Calculated properties

| compound | symmetry | method | remark | net magnetization [Bohr magnetons per atom] |
|---|---|---|---|---|
| CeGdSc2O6 | P21/m | r2SCAN+U | the magnetic order is undecided | 0.00 |
| manganese(I) chloride | R-3m | r²SCAN | - | 0.00 |
| NiIBr | P63mc | r2SCAN+rVV10 | - | 0.00 |
| perovskite OsNaO<sub>3</sub> | - | r²SCAN | - | 0.00 |
| FeMn<sub>2</sub>LiO<sub>4</sub> | I-42m | r²SCAN | - | 0.62 |
| Os<sub>4</sub>WTa<sub>3</sub>Ti<sub>2</sub> | R-3m | GGA-PBE | - | 0.00 |
| metaboric acid | Pmn2<sub>1</sub> | HSE | - | 0.00 |
| TmMn6GaGe5 | #35 | r²SCAN | 4f moments left out | 0.00 |
| CaNiO3 | Pnma | r2SCAN+U | - | 0.00 |
| Os<sub>2</sub>Ta<sub>2</sub>Si | P-3m1 | r²SCAN | - | 0.00 |
| RbCsBr<sub>2</sub> | R-3m | GGA-PBE | - | 0.00 |
| PtAc | Pnma | GGA-PBE | - | 0.00 |